First-principles data

Calculations on Al₃MnSc₃Si₂ (#189) with PBEsol (remark: not the ground state) yield a softest optical mode frequency at q = 0 (negative if unstable) of 120.8 cm^-1.

Calculations on SnPb₂SeTe₂ (#156) with PBEsol yield a softest optical mode frequency at q = 0 (negative if unstable) of 38.91 cm^-1.

With SevenNet-0 (machine-learned potential), we obtain for CoFe₈ (#139) a softest optical mode frequency at q = 0 (negative if unstable) of 29.62 cm^-1.

Calculations on Hf4ZrS5Se5 (Cm) with MACE-MPA-0+D3(BJ) (machine-learned potential) yield a softest optical mode frequency at q = 0 (negative if unstable) of 36.05 cm^-1.

Calculations on SnAt₂ (#186) with rVV10 yield a softest optical mode frequency at q = 0 (negative if unstable) of 16.48 cm^-1.

Calculations on Sn₂GaLa₆ (#189) with PBEsol yield a softest optical mode frequency at q = 0 (negative if unstable) of 56.12 cm^-1.

Calculations on Pt4Pd5Zn4 (I4/m) with PBEsol yield a softest optical mode frequency at q = 0 (negative if unstable) of 48.06 cm^-1.

Calculations on InGaAlSb3 (Amm2) with PBEsol yield a softest optical mode frequency at q = 0 (negative if unstable) of 14.84 cm^-1.

With PET-MAD-S 1.6 (machine-learned potential), we obtain for Sc₃GeN (#127) a softest optical mode frequency at q = 0 (negative if unstable) of 93.20 cm^-1.

Calculations on InLaSr (#194) with PET-MAD-S 1.6 (machine-learned potential) yield a softest optical mode frequency at q = 0 (negative if unstable) of 66.57 cm^-1.

Calculations on GaNb₄Ge (#124) with PET-OMAD-S (machine-learned potential) yield a softest optical mode frequency at q = 0 (negative if unstable) of 100.3 cm^-1.

Calculations on BiSbSe₃ (#31) with PET-OMat-S+D3(BJ) (machine-learned potential) yield a softest optical mode frequency at q = 0 (negative if unstable) of 19.04 cm^-1.

Calculations on Mo₂VTiN₄ (#156) with MACE-MPA-0 (machine-learned potential) yield a softest optical mode frequency at q = 0 (negative if unstable) of 104.1 cm^-1.

With PBEsol, we obtain for Al₂PdPt₈ (#12) a softest optical mode frequency at q = 0 (negative if unstable) of 71.89 cm^-1.

With EAM (force field), we obtain for Al₃Cu₂Ni₃ (#2) a softest optical mode frequency at q = 0 (negative if unstable) of 69.92 cm^-1.

With PET-OMat-S (machine-learned potential), we obtain for NiIrCaP₂ (#119) a softest optical mode frequency at q = 0 (negative if unstable) of 87.03 cm^-1.

Calculations on Pd₂La₂Ca (#127) with PET-OMAD-S (machine-learned potential) yield a softest optical mode frequency at q = 0 (negative if unstable) of 53.64 cm^-1.

With PBEsol, we obtain for Mg2Sc2Pd (I4/mmm) a softest optical mode frequency at q = 0 (negative if unstable) of 104.0 cm^-1.

Calculations on Mo₂MgSi₂ (#127) with PET-OMAD-S (machine-learned potential) yield a softest optical mode frequency at q = 0 (negative if unstable) of 152.1 cm^-1.

Calculations on Hf5PtZn4 (P4/mmm) with PBEsol yield a softest optical mode frequency at q = 0 (negative if unstable) of 48.20 cm^-1.

With PBEsol, we obtain for MnInF₃ (#40) (remark: not the ground state; doubtful: it relaxed to a cell whose proportions differ from the given one's by over 8%) a softest optical mode frequency at q = 0 (negative if unstable) of 18.08 cm^-1.

Calculations on PbIn₂HgCl₄ (#12) with PET-OMat-S (machine-learned potential) yield a softest optical mode frequency at q = 0 (negative if unstable) of 15.46 cm^-1.

Calculations on V₅Nb (#164) with PET-OMat-S (machine-learned potential) yield a softest optical mode frequency at q = 0 (negative if unstable) of 141.8 cm^-1.

Calculations on Al₃CuAg₃ (#107) with MACE-MPA-0 (machine-learned potential) (remark: doubtful: it relaxed to a cell whose proportions differ from the given one's by over 8%) yield a softest optical mode frequency at q = 0 (negative if unstable) of 34.95 cm^-1.